First-principles data

Co3Ba2O8 in R-3m | DFT-r2SCAN | E_f: -1.7 eV per atom
Sr4BiO7 in P21 | r2SCAN+rVV10 | E_f: -2.4 eV per atom
Sc10As3Te3 in P-62m | DFT-PBEsol | E_f: -1.0 eV per atom
RuMo3 in Pm-3n | DFT-r2SCAN | E_f: 0.1 eV per atom
Ce4Rh12Si in Im-3m | DFT-r2SCAN | E_f: -0.7 eV per atom
simple cubic elemental antimony, non-spin-polarized | r2SCAN+rVV10 | E_f: 0.0 eV per atom; vs observed: Sb (amorphous, IV explosive): formation enthalpy 2.54 kcal/mol (298 K)
Pt2NaSe3 in P-3m1 | r2SCAN+rVV10 | E_f: -0.6 eV per atom
Sc2CS in P6_3/mmc | r2SCAN+rVV10 | E_f: -1.6 eV per atom